Computed values

A Ga atom (bonded to 4 O; 3.37 Å from the defect) at an O vacancy (charge +2; the missing O was bonded to 3 Ga; nearest metals Ga at 1.9 Å, Ga at 2.6 Å, Ga at 2.8 Å, Ga at 3.0 Å and Ga at 3.0 Å) in amorphous Ga-Zn oxide (Ga:Zn = 5:1) was studied in HSE06 on r²SCAN geometries (remark: such values missed their lab check; a learned potential made the glass; includes a lasting rearrangement of the glass), where its quadrupole coupling C_Q of ⁷¹Ga equals -14.9 MHz.
Within PBEsol ΔSCF on r²SCAN+rVV10 geometries, a C atom (in C2H5Zn; bonded to 2 H, C and Zn) of the adsorbed product of the step ZnEt2 → ZnEt* + Et* on clean Pt(111) (adsorbate coverage of 0.94 per nm²) (remark: its lab check passed, but had no case like this; the program warned about the relaxation's electronic state; the product may have lower forms) is found to have a core-level C 1s binding energy (from the Fermi level, calibrated to one measured line) of 282.85 eV.
ScCl<sub>3</sub>(ads) on (Al,Sc)-terminated Al<sub>3</sub>Sc(111) with CH<sub>3</sub>(ads) already present at 8.6 nm⁻² (A = 1.16 nm²) was studied in rev-vdW-DF2 (remark: this method missed its lab check on clean surfaces; the layer rearranges into a higher form than its reference, and a lower one may exist; it binds differently on the clean surface), where its change in adsorption energy from the clean surface (positive if weaker) equals 1.56 eV.
Within rev-vdW-DF2, an ordered monolayer of the alkene C8H3F5 (Si-H* + R-CH=CH2 → Si-CH2CH2R*, R = pentafluorophenyl) on H-terminated Si(111) (one H per surface Si atom) (molecules packed at 3.91 per nm², 2 to a cell) (remark: not checked against measurements) is found to have a reaction energy per molecule (from the uncoated surface and the gas, negative if favourable) of -1.84 eV and a reaction energy per area (from the uncoated surface and the gas, negative if favourable) of -7.2 eV/nm².
The reaction PH3(g) → PH2* + H* (dissociative adsorption; PH2 goes to the Ga atom and H to the Sb atom) at two bonded surface atoms (bare Ga and bare Sb) on clean GaAs(110) surface (surface supercell of 1.35 nm²) was studied in RPBE//r²SCAN+rVV10 (remark: not checked against measurements), where its adsorption energy before reaction (negative if bound) equals -0.16 eV and its reaction energy (from the separated reactants to the product) equals 0.67 eV.
An O atom (bonded to 3 In at 2.05 to 2.10 Å) in In-Ga-Zn oxide (amorphous, 2:3:1 metal atomic ratio) (pristine, quenched model 3) was studied in LAK on r²SCAN geometries (remark: such values missed their lab check; a learned potential made the glass), where its quadrupole coupling C_Q of ¹⁷O equals 5.31 MHz.
Within r²SCAN with semicore states, an In atom (bonded to 6 O at 2.08 to 2.30 Å) in In-Ga-Zn oxide (amorphous, 2:1:3 metal atomic ratio) (pristine, quenched model 6) (remark: such values missed their lab check, which had only other elements; a learned potential made the glass) is found to have a quadrupole coupling C_Q of ¹¹⁵In of -255 MHz.
SiH<sub>3</sub>CH<sub>3</sub>* splitting into CH<sub>3</sub>* and SiH<sub>3</sub>* on the (112) facet of tetragonal MoSi<sub>2</sub>, Si-terminated, with 19.4 Mo per nm² preadsorbed (A = 1.24 nm²) was studied in rev-vdW-DF2 (remark: this method missed its lab check on clean surfaces' barriers; an adsorbed state may be short-lived; it may split as it lands), where its activation barrier from the adsorbed reactant equals 0.44 eV.
The (C<sub>O</sub>–K<sub>i</sub>) defect complex in alpha-quartz silicon dioxide (P3<sub>2</sub>21, #154) (global-minimum configuration found for each charge state) was studied in HSE06 (remark: not checked against measurements), where its lowest principal value of the elastic dipole (positive if it expands the crystal) (charge -1, Fermi level at the valence band top) equals 2.2 eV, its middle principal value of the elastic dipole (positive if it expands the crystal) (charge -1, Fermi level at the valence band top) equals 4.2 eV and its highest principal value of the elastic dipole (positive if it expands the crystal) (charge -1, Fermi level at the valence band top) equals 8.6 eV.
a Si vacancy with added H near the interface of HfO<sub>2</sub> on Si(001) (3.1 Å deep in Si, interface 1, top HfO<sub>2</sub>/Si(001) interface) was studied in HSE06 (remark: one site in one model), where its net spin moment (charge state 0) equals 1 μB, its length of the H atom's shortest bond, to Si (charge state 0) equals 1.496 Å, its intrinsic atomic orbital (IAO) charge of the H atom (charge state 0) equals -0.09 e and its largest Hirshfeld spin of one atom, on Si (charge state 0) equals 0.57 μB.
antipolar orthorhombic (Pbca) HfO2 with N on 3.12% of the anion sites and F on 3.12% of the anion sites (fully relaxed Hf<sub>32</sub>O<sub>60</sub>N<sub>2</sub>F<sub>2</sub> supercell) was studied in r²SCAN+rVV10 (remark: not checked against measurements), where its shortest edge of the pseudocubic cell equals 5.001 Å, its middle edge of the pseudocubic cell equals 5.065 Å and its longest edge of the pseudocubic cell equals 5.220 Å.
Within r²SCAN on r²SCAN+rVV10 geometries, a C atom (in C9H17N2Zr; bonded to 3 H and N; one of 4 alike) of the adsorbed product of the step O-H* + ZrCp(NMe2)3 → O-Zr(C5H5)(NMe2)2* + HNMe2 on hydroxylated wz-ZnO(0001) (5.6 μ-OH nm⁻²) (adsorbate coverage of 0.92 per nm²) (remark: the slab has an unscreened polarization field; the product may have lower forms) is found to have a Bader charge of C (ground state) of 0.28 e, a Bader charge of C (with the core hole, counting its charge) of -0.80 e, an adsorbate's gain of Bader electrons with the core hole (which overstates the charge transfer) of 0.16 and a range of the initial-state C 1s shifts over the like atoms (highest less lowest) of 0.39 eV.
Within PBEsol on HSE06 geometries, the (Sn<sub>Hf</sub>–W<sub>Hf</sub>) defect complex in monoclinic hafnium dioxide (P2<sub>1</sub>/c, #14) (charge -2, spin 1, about C1 symmetry, nucleus: W with 7 O at 1.97 to 2.21 Å, part of the defect and with the most spin) (remark: transition-metal guests' couplings missed their lab check; the orbital term is left out, and may be large; the isotropic part lacks core polarization) is found to have an axial ¹⁸³W hyperfine coupling b (A∥ = a + 2b) of -9.28 MHz.
The bound He–vacancy pair, with the vacancy on the Ir site, in iridium dioxide (IrO<sub>2</sub>) (P4<sub>2</sub>/mnm, #136) (He adjacent to 6 O) was studied in RPBE on rescaled r²SCAN geometries (remark: not checked against measurements), where its binding energy of interstitial He to the vacancy (positive if they attract, without zero-point energy) equals 1.10 eV and its binding energy of interstitial He to the vacancy (positive if they attract, with zero-point energy from r2SCAN) equals 1.12 eV.
A surface Cu atom (bonded to 8 Cu, and to Cl of the adsorbate; 0.1 Å above the adsorbate-free surface's top heavy atom; one of 6 alike) beside reacted SiCl4 (split into Cl3Si (on Cu) and Cl (on Cu)) on clean Cu(100) (adsorbate coverage of 0.99 per nm²) was studied in PBEsol ΔSCF on r²SCAN+rVV10 geometries (remark: its lab check passed, but had no case like this; other products may be lower), where its core-level Cu 2p3/2 binding energy (from the Fermi level, calibrated to one measured line) equals 932.49 eV and its core-level Cu 2p3/2 binding-energy shift (relative to the substrate's own line) equals -0.32 eV.
tetrakis(dimethylamido)titanium on clean Ta(110) (0.81 intact molecules per nm²) was studied in vdW-DF2 (remark: the same calculation in r2SCAN+rVV10 missed its lab check), where its adsorption energy (negative if bound) equals -1.55 eV.
An O atom (bonded to 4 Al at 1.94 to 2.17 Å; 2.7 Å from the defect's centre; 2.0 Å into the amorphous Al2O3 from the interface) at an O vacancy (charge +2; 1.9 Å into the amorphous Al2O3 from the interface) in a stack of a-Al<sub>2</sub>O<sub>3</sub> on a-InGa<sub>3</sub>Zn<sub>2</sub>O<sub>8</sub> was studied in HSE06 ΔSCF (remark: atoms' shifts narrowly missed their lab check; one small model of the interface), where its core-level O 1s binding-energy shift (relative to the mean line inside the amorphous Al2O3 without the defect) equals 1.01 eV.
Within PBEsol on r²SCAN+rVV10 geometries, a t-HfO<sub>2</sub> (101) slab in vacuum (P42/nmc, 6 cation layers) (indexed on a 3.6 × 3.6 × 5.2 Å cell, with 2 H2O taken up on each face, doped with 1 La for Hf and 1 interstitial H per 45 Å² cell, dopants in the second cation layer at the face with the lower vacuum level before doping) (remark: not checked against measurements; the doped film is only metastable) is found to have a solution energy (taking up hexagonal La2O3 and H2O and giving off monoclinic HfO2) of -0.060 eV per La.
Within r2SCAN, iron monoaluminide (FeAl) (Pm-3m, #221) (under [100] uniaxial tensile stress) (remark: a lower, probably false magnetic state was set aside; run without spin, though a magnetic state lies lower at the highest stress) is found to have a distance between the Fe-Fe neighbours that the load stretches most (at 0% tensile strain) of 2.840 Å, a distance between the Fe-Fe neighbours that the load stretches most (at 1% tensile strain) of 2.868 Å, a distance between the Fe-Fe neighbours that the load stretches most (at 2.5% tensile strain) of 2.911 Å and a distance between the Fe-Fe neighbours that the load stretches most (at 5% tensile strain) of 2.982 Å.
Within TASK on r²SCAN geometries, crystalline InAlP<sub>2</sub> (P-4m2) with 6.8×10²⁰ cm⁻³ of C impurities at 6.25% Al-site occupancy (chemically ordered alloy, supercell of neutral dopants, lattice constants from undoped r2SCAN, m dopant site, SOC not included) (remark: not checked against measurements; another form is close in energy, and other methods may prefer it) is found to have a theoretical mean energy of the second-lowest minority-spin impurity band in the gap (above the valence band edge) of 2.38 eV, a theoretical bottom of the second-lowest minority-spin impurity band in the gap (above the valence band edge) of 2.19 eV, a theoretical top of the second-lowest minority-spin impurity band in the gap (above the valence band edge) of 2.47 eV, a filling of the second-lowest minority-spin impurity band in the gap of 0.0 %, a share on C of the second-lowest minority-spin impurity band in the gap of 14 % and a share on C's neighbors of the second-lowest minority-spin impurity band in the gap of 27 %.
Within LAK on r²SCAN geometries, an O atom (bonded to 2 In and 2 Zn at 2.03 to 2.21 Å) in indium zinc oxide (amorphous, 1 In per 1 Zn) (pristine, quenched model 7) (remark: such values missed their lab check; a learned potential made the glass) is found to have a quadrupole coupling C_Q of ¹⁷O of -3.52 MHz.
Within ωB97M-V/SMD//B3LYP-D4, the third transition state for Ta–O bond cleavage in TaO(OH)<sub>2</sub>-OTaO(OH)<sub>2</sub> (Ta<sub>2</sub>O<sub>5</sub> cluster model) by HF in water (6 further explicit waters, etchant at 1 mol/L, a path on which the metal first binds the new group; at this point: Ta-O breaks) is found to have a Ta-O Wiberg bond order (bond to the leaving group) of 0.05, an intrinsic atomic orbital charge on the central Ta of 1.99 e and an intrinsic atomic orbital charge on the leaving O of -0.78 e.
Within HSE06//r²SCAN+rVV10, the reaction HF(g) → HF(surface, split or whole) on 1.9 HF/nm² adsorbed on hydroxylated monoclinic ZrO<sub>2</sub>(001) with an initial bridging-OH coverage of 7.5 nm⁻² (cell area 1.07 nm²) (remark: not checked against measurements) is found to have a mean reaction energy (from zero up to this coverage) of -1.33 eV and a mean reaction energy (from 0.9 per nm² up to this coverage) of -1.37 eV.
Within ωB97M-V/SMD//B3LYP-D4, breaking of the SiH(OH)-SiH<sub>2</sub> Si-Si bond of the cyclic cluster SiH(OH)(SiH<sub>2</sub>)<sub>4</sub> by OH⁻ in water (amorphous silicon modelled as a ring cluster) (3 added explicit waters, c(etchant) = 1 mol/L, along the associative path) (remark: this method missed its lab check) is found to have an electronic energy of the reactant complex relative to the separated reactants of -86.7 kJ/mol, an electronic energy of the first transition state relative to the separated reactants (Si-O forms and H transfer) of -37.3 kJ/mol, an electronic energy of the first intermediate relative to the separated reactants (adduct) of -76.6 kJ/mol, an electronic energy of the second intermediate relative to the separated reactants (with the bond broken and a new group on the center) of -104.3 kJ/mol, an electronic energy of the third transition state relative to the separated reactants (H transfer) of -79.5 kJ/mol and an electronic energy of the product complex relative to the separated reactants of -178.2 kJ/mol.